DFT results

Calculations on Au1 La1 Pt1 Y1 in Amm2, no. 38 with r2SCAN yield a C44 of 18.1 GPa, a C55 of 33.9 GPa and a C66 of 32.8 GPa.
With r2SCAN, we obtain for Ir1 Sc1 Si1 in P-62m, no. 189 a ΔEf of -1.18 eV/atom.
Calculations on Al1 Mg1 Ni1 Pd1 in F-43m, no. 216 with r2SCAN yield a rigidity modulus of 47.8 GPa, a Young's modulus of 128 GPa, a Poisson's ratio σ of 0.34, a volumetric mass density of 6.53 g/cm^3, a B of 135 GPa and a universal anisotropy of 2.6.
With r2SCAN, we obtain for Fe1 Si2 Y2 in C2/m, no. 12 a max. atomic-sphere spin moment ms of 2.40 μB.